DFT results

Calculations on CH$_2$CHCH(ads) on (Al,Ir)-terminated IrAl(110) with Al(CH$_3$)(ads) already present at 5.9 nm⁻² (1.02 nm² cell) with rev-vdW-DF2 yield a shortest C–Ir bond length between adsorbate and surface of 1.96 Å, a max. C-H bond length (adsorbate) of 1.10 Å and a length of the longest C-C bond within the adsorbed species of 1.43 Å.